1. CuGe2As3 (Cc), (010) surface, 5.9 Å film: HSE06 computed band gap 0.00 eV
2. PdSn5 (Fmmm, No. 69), Bi_{Sn} (site 1 of 3), 1/20 substitution: HSE06 density of electronic states g(E) within roughly 0.4 eV on either side of the Fermi level 0.383 states/eV per atom
3. K2N2F (P-1, No. 2), P_{N}, 1/14 substitution: HSE06 density of electronic states g(E) within roughly 0.4 eV on either side of the Fermi level 0.232 states/eV per atom
4. Sr4BiBr5 (C2/m, No. 12), V_{Br}^{×} (site 3 of 3), 30-atom supercell: GW (G0W0 from r²SCAN) computed width of the largest electronic gap close to EF 1.383 eV, computed energy separation between the highest filled and lowest empty states 1.383 eV
5. AuSnSb (P3m1, No. 156), V_{Sb}^{×}, 27-atom supercell: HSE06 density of electronic states g(E) within roughly 0.4 eV on either side of the Fermi level 0.416 states/eV per atom
6. NaBeP (11-20) (P-6m2, No. 187), thickness t = 9.1 Å: GGA-PBEsol ionization potential 3.96 eV
7. Co3Ni4Cu (P2/m, No. 10), Ni_{Co}^{×} (site 1 of 2), 32-atom supercell: r²SCAN density of electronic states g(E) within roughly 0.4 eV on either side of the Fermi level 0.974 states/eV per atom, spin polarization near EF -74.61 %, net μ_spin per cell 32.47 μB, largest local spin magnetic moment μ_spin 1.993 μB
8. CaGa4O7 (C2/c, No. 15), Ti_{Ca}, 1/4 substitution: GGA-PBEsol (remark: doubtful: the moment doesn't fit the electron count, so bands are partly filled on this k-mesh) net μ_spin per cell 1.038 μB, largest local spin magnetic moment μ_spin 0.772 μB
9. Zr2PtSi2 (Immm, No. 71): LDA density of electronic states g(E) within roughly 0.2 eV on either side of the Fermi level 0.567 states/eV per atom
10. SnGe4Si (Cm, No. 8): HSE06 computed band gap 0.70 eV
11. Ag2CuTiS4 (I-42m, No. 121), V_{Ag}^{×}, 40-atom supercell: WC (remark: doubtful: the average over energy may be far from the value at the Fermi level itself, and can even change the other way) density of electronic states g(E) within roughly 0.4 eV on either side of the Fermi level 0.594 states/eV per atom
12. In2GaAl3N6 (Pm): r²SCAN length of lattice vector a 4.598 Å, lattice constant b 3.235 Å, lattice parameter c 9.782 Å, angle between the a and c axes of the conventional cell 90.02 °